Calculated properties

[MACE-MPA-0 (machine-learned potential)] CuAu-I-type GaAs0.5Sb0.5, +2.4% (001) biaxial strain: mean atomic volume = 27 Å³ per atom